1. tetragonal TlInSe2 (100)/cubic AlAs (111)A junction: r²SCAN+rVV10 work of interfacial separation 0.681 J/m^2, shortest distance across the interface 2.44 Å, interface dipole -0.129 eV